Task: estimate the PET-MAD-S 1.6 (machine-learned potential) result for Pb₃SSe₂ (P-3m1).
Answer: bulk modulus B 50 GPa

Task: estimate the PET-OMat-S (machine-learned potential) result for Y2CoPtC (P4/mmm).
Answer: bulk modulus B 120 GPa

Task: estimate the HSE06 hybrid DFT result for ScInTe2 (P63/mmc).
Answer: bulk modulus B 34 GPa

Q: What does DFT (PBEsol) give for Sr₂ZnO₂Cl₂ (C2/m)?
A: The bulk modulus B is 48 GPa.